Calculated properties

P-AuBr was studied in PBE+D3(BJ) (remark: doubtful), where its average nearest-neighbour interatomic distance equals 2.485 angstrom.
Within DFT-PBE, the (101) surface of NiIn2 (I4/mcm) (6.3 Å film) is found to have an average nearest-neighbour interatomic distance of 2.622 angstrom, a film thickness measured between the outermost atomic centers of 4.951 angstrom and a shortest interatomic distance of 2.589 angstrom.
The (10-11) surface of AgAl (R-3m) (7.7 Å film) was studied in DFT-PBE, where its average nearest-neighbour interatomic distance equals 2.691 angstrom, its film thickness measured between the outermost atomic centers equals 6.731 angstrom and its shortest interatomic distance equals 2.669 angstrom.
The (001) surface of Sb2O3 (Pccn) (8.1 Å film) was studied in DFT-PBEsol, where its average nearest-neighbour interatomic distance equals 2.007 angstrom, its film thickness measured between the outermost atomic centers equals 7.934 angstrom and its shortest interatomic distance equals 1.966 angstrom.
Within DFT-PBEsol, a (110) film of MgAu (about 9 Å thick, with Y for the outermost Mg) is found to have an average nearest-neighbour interatomic distance of 2.840 angstrom, a thickness t measured between outermost atomic centres of 7.763 angstrom and a nearest-neighbor distance between a substituted site and the rest of the film of 2.878 angstrom.
Within PBE+D3(BJ), a sheet of Janus PtSSe (P3m1) (3 layers) is found to have an average nearest-neighbour interatomic distance of 2.447 angstrom, a thickness t measured between outermost atomic centres of 12.15 angstrom and a mean interlayer distance of 4.805 angstrom.
Within PBE+D3(BJ), a freestanding sheet of rhombohedral Sb2SeTe2 (R3m, rhombohedral) (2-layer) is found to have an average nearest-neighbour interatomic distance of 2.952 angstrom, a thickness t measured between outermost atomic centres of 17.03 angstrom and a mean interlayer distance of 9.779 angstrom.
The (11-20) surface of NbSi2C3 (P3m1) (6.3 Å film) was studied in DFT-PBEsol, where its average nearest-neighbour interatomic distance equals 1.857 angstrom, its film thickness measured between the outermost atomic centers equals 4.845 angstrom and its shortest interatomic distance equals 1.785 angstrom.
Within DFT-PBE, the trigonal CaZn2Sb2 (10-11) surface (P-3m1, trigonal) (3.5 Å thick film) is found to have an average nearest-neighbour interatomic distance of 2.785 angstrom, a film thickness measured between the outermost atomic centers of 0.963 angstrom and a shortest interatomic distance of 2.679 angstrom.
Within DFT-PBEsol, the orthorhombic Mn2CuAl (110) surface (Pmmm, orthorhombic) (4.3 Å thick film) is found to have an average nearest-neighbour interatomic distance of 2.512 angstrom, a film thickness measured between the outermost atomic centers of 2.933 angstrom and a shortest interatomic distance of 2.477 angstrom.
the tetragonal Ta2NbC2Si (110) surface (I4mm, tetragonal) (4.4 Å thick film) was studied in DFT-PBE, where its average nearest-neighbour interatomic distance equals 2.164 angstrom, its film thickness measured between the outermost atomic centers equals 3.447 angstrom and its shortest interatomic distance equals 2.056 angstrom.
Within DFT-PBEsol, a freestanding sheet of Zr3Cl2F4 is found to have an average nearest-neighbour interatomic distance of 2.310 angstrom, a thickness t measured between outermost atomic centres of 3.693 angstrom, a lattice parameter a of 5.419 angstrom, a Cl–neighbour distance averaged over the 3 closest atoms of 2.587 angstrom and a F–neighbour distance averaged over the 3 closest atoms of 2.233 angstrom.
the hexagonal MoN (11-20) surface (P63/mmc, hexagonal) (5.7 Å thick film) was studied in DFT-PBEsol, where its average nearest-neighbour interatomic distance equals 2.065 angstrom, its film thickness measured between the outermost atomic centers equals 4.083 angstrom and its shortest interatomic distance equals 2.051 angstrom.
Within DFT-PBE, a (11-20) thin film of CrNbC2 (~7 Å thick, indexed on the ordered crystal's axes, outermost Cr replaced by Zr) (remark: doubtful) is found to have an average nearest-neighbour interatomic distance of 2.078 angstrom, a thickness t measured between outermost atomic centres of 6.206 angstrom and a nearest-neighbor distance between a substituted site and the rest of the film of 2.186 angstrom.
A sheet of Mo3SSe5 (Cm) (1 layer) was studied in PBE+D3(BJ), where its average nearest-neighbour interatomic distance equals 2.485 angstrom, its thickness t measured between outermost atomic centres equals 3.414 angstrom, its lattice parameter a equals 3.261 angstrom and its unit-cell edge length b equals 16.93 angstrom.
Within DFT-PBEsol, the orthorhombic YSc2N3 (010) surface (Immm, orthorhombic) (9.3 Å thick film) is found to have an average nearest-neighbour interatomic distance of 2.218 angstrom, a film thickness measured between the outermost atomic centers of 7.032 angstrom and a shortest interatomic distance of 2.179 angstrom.